When KAgTe (#187) is calculated with r2SCAN, the hole mass (harmonic mean over directions) is 0.254 m_e.
When Zn$_2$Si (#225) is calculated with r2SCAN, the lattice constant a is 5.838 Å, the density is 5.303 g/cm³, the mean distance to the nearest neighbour is 2.528 Å and the mean distance from Zn to its 4 nearest neighbours is 2.528 Å.
When NaTlS$_2$ (#187) is calculated with PET-OMat-S (machine-learned potential), the formation energy is -0.47 eV per atom.
We ran SevenNet-0 (machine-learned potential) on CaZnO$_2$ (#141) and found that its elastic constant C44 is 40.02 GPa, its Poisson's ratio (Hill average) is 0.322, its longitudinal speed of sound in a polycrystal is 6.242 km/s, its transverse speed of sound in a polycrystal is 3.201 km/s and its elastic Debye temperature is 464.4 K.
We ran r2SCAN on TiMo2VSi4 (Pmm2) and found that its formation energy is -0.30 eV per atom.
We ran r2SCAN on ZrTa$_2$W$_3$ (#123) (on the lattice of ZrTa2Nb3) and found that its phonon-limited resistivity at 300 K is 21.1 μΩ cm.
When SiP (R3m) is calculated with r²SCAN+D3(BJ), the formation energy is -0.17 eV per atom. Experiment gives SiP (Cmc21) a formation enthalpy of -62 kJ/mol (298 K, relative to white phosphorus).
When ordered Sn$_{0.125}$Ge$_{0.625}$Si$_{0.25}$ (#160) is calculated with WC, the formation energy is 0.05 eV per atom.